DFT results

## Ir3Te4 [No. 166], ε_biax = -0.8% in the (11-20) plane
PBEsol results
theoretical band gap: 0.00 eV